## C₃MgZr₄ (P6₃/mmc, No. 194), no spin
DFT (r2SCAN) results
average volume per atom: 16.2 Å³/atom